Calculated properties

RPBE//r2SCAN+rVV10 gives the etch step *OH + *OH → *O + H2O(g) (H2O forming from OH and a neighbouring OH; once the site has reacted with 2 HBr) on bixbyite-structured In2O3 (111) surface without adsorbates (cell area 1.78 nm²) (remark: not checked against measurements; the initial surface may have a lower form; the product is barely a minimum) a reaction energy to the pre-desorption adsorbed state of 1.31 eV. HSE06 predicts that Be on Ga's site next to interstitial H in beta-Ga2O3 in C2/m (charge +1, spin 1/2, on the Ga site with 4 O at a mean 1.84 Å, about C1 symmetry, nucleus: Be with 4 O at 1.58 to 1.79 Å, part of the defect, 1.73 Å from the atom with the most spin) has a p-orbital spin population in the atom's PAW sphere of -0.006 electrons. PBE0-D3(BJ)/SMD//B3LYP-D4 gives Si–Ge bond cleavage in Si(OH)3-Ge(GeH3)3 (a cluster model of SiGe) by F⁻ in aqueous solution (microsolvated by 3 extra waters, 1 mol/L etchant, associative route) (remark: this method missed its lab check) a Gibbs free energy change from the separated reactants to the product complex at 25 °C of -44.9 kJ mol⁻¹. r2SCAN-D4//ωB97X-D3(BJ) (ωB97X-V for some structures) gives the gas-phase protolysis Ru(Me-amd)2(CO)2 + (CH3)3CNH2 → Ru((CH3)3CNH)(Me-amd)(CO)2 + HMe-amd (HMe-amd: N,N'-dimethylacetamidine, Me-amd: N,N'-dimethylacetamidinate) (remark: the same calculation in ωB97M-V missed its lab check on transition metals' reaction enthalpies) a molar reaction enthalpy ΔrH at T = 298 K of 93.9 kJ mol⁻¹.